DFT results

compound	space group	case	theory	remark	result
Ag8Ge (100)	I4/mmm	17.2 Å film	DFT-PBEsol	-	near-Fermi-level density of states (DOS, window half-width ≈ 0.2 eV) 0.297 states/eV per atom
Ru2CuAl3	-	(010) surface slab, about 12 Å thick ({110} on the underlying cubic axes), with Ir for the outermost Ru	DFT-r2SCAN	-	electron work function 4.7 eV
Ti4InSnC2 (11-20)	P-6m2	6.2 Å film	DFT-PBEsol	-	electron work function 3.6 eV
Ti3Co	Cmcm	-	DFT-r2SCAN	-	lattice constant a 2.887 angstrom; b-axis length 10.01 angstrom; c lattice constant 8.473 angstrom
Li8ZnCdN4	P2/m	-	vdW-DF-C09	-	orientationally averaged effective hole mass (harmonic average) 1.153 m_0
InVO4-I	-	copper-for-indium substitution (Cu_{In}) (site 1 of 2), 1 in 4	r²SCAN+D3(BJ)	-	substitution energy 4.3 eV
ordered In0.625Ga0.375Te0.125Se0.875	P3m1	neutral tellurium antisite on the gallium site (Te_{Ga}) (site 2 of 3), 48-atom cell, from the pure elements	MACE-MPA-0+D3(BJ) (machine-learned potential)	-	formation energy E_f 1.9 eV
GeAs5	C2/m	-	DFT-HSE06	-	E_form 0.2 eV per atom
LaRhBN	P4/nmm	-	PET-OMAD-S (machine-learned potential)	-	lowest ω_opt(Γ) (< 0 if imaginary) 30.29 cm-1
AgSn4Sb5	I4/mmm	germanium-for-tin substitution (Ge_{Sn}) (site 2 of 2), 1 in 20	DFT-HSE06	doubtful: the cells may differ in a second way, such as a distortion that only some of them made, so their differences needn't come from the stated change	near-Fermi-level density of states (DOS, window half-width ≈ 0.4 eV) 0.410 states/eV per atom
MgCdSTe	Pmc21	-	MACE-MPA-0 (machine-learned potential)	-	bulk elastic modulus 42 GPa
Ca2Pt3Zn	R-3m	-	DFT-PBEsol	-	near-Fermi-level density of states (DOS, window half-width ≈ 0.4 eV) 0.364 states/eV per atom
Cu8Ti3	C2/m	-	optPBE-vdW	-	net spin moment 0.1 μB per atom
LaPtBN (100)	P4/nmm	5.7 Å film	DFT-r2SCAN	-	⟨d_NN⟩ 1.867 angstrom; film thickness t from the outermost nuclear positions 4.087 angstrom; min. internuclear distance 1.389 angstrom
ScZrGe (001)	P4/nmm	15.0 Å film	DFT-r2SCAN	-	⟨d_NN⟩ 2.866 angstrom; film thickness t from the outermost nuclear positions 12.62 angstrom; min. internuclear distance 2.812 angstrom
HfNbNi2Si4	P4mm	-	DFT-r2SCAN	-	calculated E_g 0.0 eV
Sc2FeCo3 (10-10)	P63/mmc	8.4 Å film	PBEsol+DMFT	-	largest persistent d-electron local moment in the paramagnet 1.258 μ_B; maximum short-time (τ = 0) d-shell moment 2.113 μ_B; m*/m_band 2.024
MgCu2SiSe4	Pmn21	Mn substituting for Cu, 1 in 8	DFT-r2SCAN	-	lattice constant a 7.976 angstrom; b-axis length 6.819 angstrom; c lattice constant 6.566 angstrom; doped-site bond distance d_avg, averaged over the 4 nearest neighbours 2.506 angstrom; relative variation of the volume per atom 1.608 %
211 MAX phase Nb2AlC	-	-	AM05	-	near-Fermi-level density of states (DOS, window half-width ≈ 0.4 eV) 0.361 states/eV per atom
ordered In0.5Ga0.5As0.5P0.5	P1	-	DFT-r2SCAN	-	E_form -0.3 eV per atom
ordered ZrZnGa0.5Al0.5	-	(11-20) surface slab, about 8 Å thick, with Sn for the outermost Al	DFT-PBEsol	-	near-Fermi-level density of states (DOS, window half-width ≈ 0.2 eV) 0.566 states/eV per atom
MgNi2O5	C2221	neutral oxygen vacancy defect (Vac_{O}) (next to 2 Mg and 2 Ni), 32-atom cell	HISS	doubtful: the cells may be in different spin or electronic states, so their differences needn't come from the stated change	calculated maximum bandgap in the neighbourhood of the Fermi energy 0.745 eV; calculated ε(lowest unoccupied) − ε(highest occupied) 0.745 eV; maximum site-projected spin moment 1.748 μ_B
Sr5Ca2 (001)	C2/m	9.1 Å film	DFT-r2SCAN	-	near-Fermi-level density of states (DOS, window half-width ≈ 0.2 eV) 1.278 states/eV per atom
BaZnAl3	I-4m2	(100) surface, 8.9 Å film	DFT-HSE06	-	electron work function 3.5 eV